First-principles data

orthorhombic PtSi (Pnma), at the r2SCAN equilibrium geometry, lattice constants ordered b < a < c | LAK + Boltzmann transport with a constant mean free path (remark: not checked against measurements; the lattice has imaginary phonons at 295 K in one or more functionals) | three-axis average of the transverse orbital MR at a field-mean free path product of 100 T nm: 1.4 % | three-axis average of the transverse orbital MR at a field-mean free path product of 1000 T nm: 33 % | longitudinal orbital MR (three-axis average, field × mean free path = 100 T nm): 0.50 % | longitudinal orbital MR (three-axis average, field × mean free path = 1000 T nm): 10 %
clean Si(001)-(2×1) apart from the reaction site, reaction Br* + H* → HBr(g) (recombinative desorption) at facing atoms of two dimer rows (Si-Br and Si-H), lateral cell area of 2.36 nm² | r²SCAN+rVV10 (remark: a state with two lone dangling bonds may have a lower, spin-polarized form) | difference in zero-point energy between the separated products and the reactant state (products minus reactant): -0.09 eV
free-standing (11-20) film of 5 cation layers cut from hexagonal (P-3m1) La2O3, indexed with a = 3.9 Å, b = 3.9 Å, c = 6.1 Å, no adsorbates | LDA on r²SCAN+rVV10 geometries (remark: not checked against measurements) | γ$_{surf}$ (mean of both faces): 1.2 J/m2 | energy relative to the bulk hexagonal (P-3m1) phase: 629.2 meV per cation | abs(E$_{vac}$(top face) − E$_{vac}$(bottom face)): 0.00 eV
a 6-atom W cluster on bare TiN(100), lowest form found, unreacted with the surface | PBEsol (remark: the same calculation in r2SCAN+rVV10 missed its lab check; a larger cell may hold a lower, longer shape) | average adatom–adatom binding energy per atom of the cluster, isolated-adatom reference (positive = attractive): 2.77 eV | adatom detachment energy (one atom, final state an isolated adatom): 3.24 eV | energy per atom relative to the bulk metal: 2.33 eV | binding energy per atom relative to free atoms (positive = bound): 6.81 eV | ΔE of fission into supported clusters of size 4 and 2: 3.27 eV | ΔE of fission into supported clusters of size 3 and 3: 5.07 eV